With DD-PBE0, we obtain for O interstitial in amorphous In-Ga-O (In:Ga = 1:5) (where, in charge state 0, a peroxide bond joins an O with 1.91 and 2.04 Å bonds to Ga and an O with 2.08 and 2.21 Å bonds to Ga, EF at the conduction band bottom, referenced to half the energy of O2) (remark: a learned potential made the glass; not checked against measurements, and a related check on crystals missed; a single hole may be bound too weakly; one site in one model; includes a lasting rearrangement of the glass) a formation energy (charge -1) of -0.69 eV. With PBEsol, we obtain for silicon-doped zinc blende AlN, 18.8% of cation sites, with vacancy compensation on 6.25% of cation sites (zero stress, one Al36Si9N48 special quasirandom structure (SQS)) (remark: not checked against measurements) an energy relative to the wurtzite phase of 60.6 meV per formula unit. Calculations on a Se atom (bonded to 2 H, and to Ru of the surface) of intact adsorbed H2Se on bare Ru(0001) (coverage 0.99 per nm²) with r2SCAN ΔSCF on r2SCAN+rVV10 geometries (remark: its lab check passed, but had no case like this; its calibration, in a metal, may not carry over; at best metastable, as a reacted form is lower) yield a core-level Se 3d5/2 binding energy (from the Fermi level, calibrated to one measured line) of 56.10 eV. With a mean-field microkinetic model on rev-vdW-DF2 (worse than guessing on published processes), we obtain for Rh-on-Rh(111) thermal ALD with (C2H5C5H4)Rh(CO)2 dosed before H2 in each cycle (doses: 10 Pa for 2 s then 100 Pa for 10 s, with 5 s purges) (remark: this model missed its lab check; the model has no sink for the precursor's carbon, so any that stays limits growth; no sign that the precursor is stable; the precursor may go on decomposing, so the real window may end far lower; the film may be impure; by-products leave only because the model's crowding weakens their binding; the window has gaps) a highest temperature of the ALD window (scanned from 50 to 400 °C) of 400 °C. Calculations on gaseous W(OH)4 (name: tetrahydroxotungsten) with r2SCAN-D4//ωB97X-D3(BJ) yield an electronic energy of the triplet relative to the singlet of 0.34 eV. Calculations on dissociation of adsorbed SiClI into SiCl* and I* on Si-terminated C54 TiSi2(111) with optB88-vdW//rev-vdW-DF2 (remark: not checked against measurements) yield a reaction energy (each species adsorbed separately) of -0.03 eV. Calculations on an O atom (bonded to 2 In and 1 Ga; 2.88 Å from the defect) at an O vacancy holding one H (charge +1; as H on metal; the missing O was bonded to 1 In and 3 Zn; nearest metals Zn at 1.8 Å, Zn at 2.0 Å, In at 2.2 Å, Zn at 2.6 Å and Ga at 3.3 Å) in amorphous form of InGaZnO4 with HSE06 on r2SCAN geometries (remark: such values missed their lab check; a learned potential made the glass) yield a quadrupole coupling C_Q of ¹⁷O of 5.11 MHz. Calculations on antimony adatom on free-standing single-layer 1T-HfSe2 with r2SCAN+rVV10 yield a most stable charge with Fermi level in mid gap of 1 e. With PBEsol, we obtain for Ti-doped t-Hf0.5Zr0.5O2 (P42/nmc, 6.25% Ti on cation sites) (polar-phase (001) in-plane lattice, ε∥ = -3%, this phase in its lowest-energy epitaxial orientation, single quasirandom Hf15Zr15Ti2O64 supercell) (remark: not checked against measurements; the tetragonal cell is distorted, and is tetragonal only on average) a mean optical permittivity of 5.41. Calculations on Zn(iPr-amd)(C2H5) adsorbed on Co(0001) (iPr-amd: N,N'-diisopropylacetamidinate) with detailed balance with unit sticking on rev-vdW-DF2 (remark: this method missed its lab check on binding energies) yield a log10 of the desorption rate constant in s⁻¹ (200 °C) of -2.6, a log10 of the desorption rate constant in s⁻¹ (300 °C) of 1.4 and a log10 of the desorption rate constant in s⁻¹ (400 °C) of 4.2. With r2SCAN, we obtain for N_O in monoclinic HfO2 in P21/c (3-coordinate O site, mean O–Hf bond length 2.08 Å, spin-only moments 0 μB (charge +5) and 1 μB (charge +4)) (remark: it has rearranged away from the named sites; a lower electronic state was found; an unsure charge correction; one charge would lose its carrier to a band; such energies were too low in their lab check) a vertical emission energy if radiative (electron capture at charge +5) of 3.46 eV. With harmonic transition-state theory on r2SCAN+rVV10//rev-vdW-DF2, we obtain for the reaction NbH3Cp2* → NbH3(Cp)* + (Cp)* on Si-terminated NbSi2(10-12) (remark: the same calculation in rev-vdW-DF2 missed its lab check on barriers) a log10 of the forward rate constant in s⁻¹ (200 °C) of 7.9, a log10 of the forward rate constant in s⁻¹ (300 °C) of 8.6, a log10 of the forward rate constant in s⁻¹ (400 °C) of 9.1 and a log10 of the reaction probability per collision from the gas (300 °C) of 0.0. With LAK on r2SCAN geometries, we obtain for a Zn atom (bonded to 4 O; 3.80 Å from the defect) at interstitial H (charge +1; as a hydroxyl; nearest metals Zn at 2.4 Å, Ga at 2.5 Å, Zn at 2.6 Å, Zn at 2.8 Å and Zn at 2.9 Å) in In-Ga-Zn oxide (amorphous, 1:3:6 metal atomic ratio) (remark: such values missed their lab check; a learned potential made the glass) a quadrupole coupling C_Q of ⁶⁷Zn of -15.4 MHz. With CCSD(T)//PBE0-D3(BJ), we obtain for the gas-phase reaction CH2CHI → C2H2 + HI (remark: not checked against measurements) a reaction enthalpy at 298 K of 125.6 kJ/mol. With r2SCAN, we obtain for Ni on Ga's site in beta-Ga2O3 in C2/m (on the Ga site with 6 O neighbours at a mean 2.00 Å, net spin 0 μB at charge +1 and 1 μB at charge 0) (remark: such values missed their lab check) an emission width at 0 K (electron capture at charge +1) of 0.52 eV. With PBEsol, we obtain for the band of the antisymmetric deformation of GeH3 bonded to Ge (2 modes per cell) at the reacting site after the step GeH4(g) → GeH3* + H* (at two bonded surface atoms (bare Ge and bare Ge)) on Ge(110) slab with H atoms on the remaining surface sites (A_cell = 1.4 nm²) (remark: not checked against measurements; the product may have lower forms) an infrared intensity (per cell, field normal to the surface) of 3.4 km/mol. Calculations on Al on Pb's site in Pb2ZrTiO6 in R3m (on the 3a site with 9 O neighbours at a mean 2.77 Å) with HSE06 (remark: a further charge may be stable; not checked against measurements) yield a highest stable charge of 1 e and a lowest stable charge of 0.00 e. Calculations on N_O–Si_In in bixbyite In2O3 (charge +1, spin 1/2, on the In site with 6 O at a mean 2.19 Å, about C1 symmetry, nucleus: Si with 4 O at 1.68 to 1.69 Å, part of the defect, 2.82 Å from the atom with the most spin) with PBEsol on HSE06 geometries (remark: this charge is never the stable one; the isotropic part lacks core polarization) yield an isotropic ²⁹Si hyperfine coupling a of 6.41 MHz and an axial ²⁹Si hyperfine coupling b (A∥ = a + 2b) of -0.41 MHz. With r2SCAN, we obtain for an O atom (bonded to 2 In and 2 Ga; 3.01 Å from the defect) at an O vacancy (charge +2; the missing O was bonded to 1 In and 2 Ga; nearest metals Ga at 1.8 Å, Ga at 2.2 Å, In at 2.7 Å, Ga at 3.5 Å and Ga at 3.5 Å) in amorphous In-Ga mixed oxide with a molar In-to-Ga ratio of 1:2 (remark: not checked against measurements; a learned potential made the glass; includes a lasting rearrangement of the glass; without the cell's charged background, about 0.2 eV higher per unit of positive charge; with the core hole its sign may differ) an initial-state O 1s binding-energy shift (relative to its element's mean in the defect-free film) of 0.37 eV and an initial-state O 1s binding-energy shift (relative to the same atom without the defect) of 0.01 eV. Calculations on the reaction Al(CH3)3(g) → 1/4 Al4C3(s) + 9/4 CH4(g) with optB88-vdW//rev-vdW-DF2 (remark: this method missed its lab check, putting depositions too far uphill) yield an electronic reaction energy of -1.54 eV, a reaction free energy with each gas at 1 bar (200 °C) of -1.87 eV, a reaction free energy with each gas at 1 bar (300 °C) of -1.94 eV and a reaction free energy with each gas at 1 bar (400 °C) of -2.01 eV. Calculations on the reaction NiH(tmeda)Cl* → Ni(tmeda)Cl* + H* on Al/Ni-terminated NiAl(110) (tmeda: tetramethylethylenediamine) with harmonic transition-state theory on optB88-vdW//rev-vdW-DF2 (remark: the same calculation in rev-vdW-DF2 missed its lab check on barriers; further bonds break past the saddle) yield a log10 of the forward rate constant in s⁻¹ (200 °C) of 8.1, a log10 of the forward rate constant in s⁻¹ (300 °C) of 9.0, a log10 of the forward rate constant in s⁻¹ (400 °C) of 9.7 and a log10 of the backward rate constant in s⁻¹ (300 °C, per site at unit coverages) of 10.5. Calculations on SiGe (F-43m) at 6.25% Al occupancy of the Si site (1.5×10²¹ Al atoms per cm³) (ordered alloy, neutral dopants in a periodic supercell, undoped r2SCAN lattice parameters, without SOC) with TASK on r2SCAN geometries (remark: the same calculation in HSE06 missed its lab check) yield a calculated change in the band gap (undoped host with as many holes in jellium) of 0.035 eV, an optical effective mass (undoped host with as many holes in jellium) of 0.322 m_e and a unscreened plasma energy (undoped host with as many holes in jellium) of 2.50 eV. With rev-vdW-DF2, we obtain for the reaction Ta((CH3)3CN)(N(CH3)2)(NH)* → Ta((CH3)3CN)(N(CH3)2)* + NH* on N-terminated ε-TaN(10-11) a Ta-N distance in the transition state (breaking bond) of 2.54 Å, a magnitude of the transition state's imaginary frequency (rigid slab) of 60 cm-1, a net Bader charge on the adsorbate in the transition state of -0.43 e and a zero-point correction to the forward barrier of -0.02 eV. With HSE06 on r2SCAN geometries, we obtain for an In atom (bonded to 6 O; 3.86 Å from the defect) at an O vacancy holding one H (charge +1; as H on metal; the missing O was bonded to 1 In, 1 Ga and 1 Zn; nearest metals Ga at 1.9 Å, Zn at 2.3 Å, In at 2.6 Å, Zn at 3.0 Å and In at 3.5 Å) in In-Ga-Zn oxide (amorphous, 4:2:3 metal atomic ratio) (remark: such values missed their lab check, which had only other elements; a learned potential made the glass; the sign means little, as η is near 1) a quadrupole coupling C_Q of ¹¹⁵In of 111 MHz. With r2SCAN on HSE06 geometries, we obtain for Si_Ga–V_Ga in wurtzite GaN in P63mc (charge -1, spin 1/2, about C1 symmetry, nucleus: N with 4 Ga at 1.94 to 1.96 Å, 2.97 Å from the atom with the most spin) (remark: in a test radical the isotropic part was over 25% off the all-electron value) an isotropic ¹⁴N hyperfine coupling a of 4.99 MHz and an axial ¹⁴N hyperfine coupling b (A∥ = a + 2b) of 2.16 MHz. Calculations on Al_Si–C_Si in β-Si3N4 (charge 0, spin 1/2, about C1 symmetry, nucleus: Al with 4 N at 1.81 to 1.93 Å, part of the defect, 3.33 Å from the atom with the most spin) with HSE06 (remark: the isotropic part lacks core polarization) yield a principal ²⁷Al hyperfine value (smallest in size) of -3.22 MHz, a principal ²⁷Al hyperfine value (middle in size) of -4.43 MHz and a principal ²⁷Al hyperfine value (largest in size) of -4.81 MHz. Calculations on the gas-phase dissociative electron attachment e⁻ + GeCl3(SMe) → GeCl3⁻ + SMe with PBE0-D3(BJ)//ωB97X-D3(BJ) (remark: not checked against measurements) yield a thermochemical threshold energy at 0 K of -0.76 eV. Calculations on CH3N(CH2)CH2(ads) → CH3N(CH)CH2(ads) + H(ads) on Al-terminated RuAl(100) with optB88-vdW//rev-vdW-DF2 (remark: the same calculation in rev-vdW-DF2 missed its lab check) yield an activation barrier from the adsorbed reactant of 1.22 eV. With DD-PBE0, we obtain for O vacancy in amorphous Ga–Zn–O with a cation ratio Ga:Zn of 5:1 (mean over samples) (remark: a learned potential made the glass; not checked against measurements) a transition level below conduction band (+2/0, between each charge's most stable site) of 0.87 eV. With HSE06-D3//r2SCAN+rVV10, we obtain for H2O on an a-Al2O3 surface with an OH density of 7.2 nm⁻² (undissociated, 0.90 molecules/nm²) (remark: not checked against measurements; one small patch, and a learned potential made the glass; the surface is metastable, as it has a lower form) an adsorption energy (negative if bound) of -0.82 eV. With transition-state theory on rev-vdW-DF2//r2SCAN+rVV10, we obtain for MoOF4 adsorbed on a full inhibitor layer of aniline (bound by aniline → C6H6N* + ½ H2; 2.0 per nm²) on bare W(110) (1.48 nm² cell) (remark: not checked against measurements; with estimated vibrations) a Arrhenius activation energy of molecular desorption (400 °C) of 3.84 eV, a log10 of the rate constant of molecular desorption in s⁻¹ (250 °C) of -18.5, a log10 of the rate constant of molecular desorption in s⁻¹ (400 °C) of -10.2 and a log10 of the rate constant of molecular desorption in s⁻¹ (550 °C) of -5.0. Calculations on the gas-phase reaction Al(CH3)3 + cyclo[CH2SiH2CH2SiH2] → Al(CH2SiH2CH2SiH2CH3)(CH3)2 (second reactant: a molecular model of a carbosilane ring of two Si; surface modeled: a low-k organosilicate) with transition-state theory with Eckart tunneling on ωB97M-V//ωB97X-D3(BJ) (remark: not checked against measurements) yield a log10 of the rate constant in cm³ molecule⁻¹ s⁻¹ (100 °C, high-pressure limit) of -28.5, a log10 of the rate constant in cm³ molecule⁻¹ s⁻¹ (200 °C, high-pressure limit) of -25.7, a log10 of the rate constant in cm³ molecule⁻¹ s⁻¹ (300 °C, high-pressure limit) of -23.8 and a log10 of the rate constant in cm³ molecule⁻¹ s⁻¹ (400 °C, high-pressure limit) of -22.5.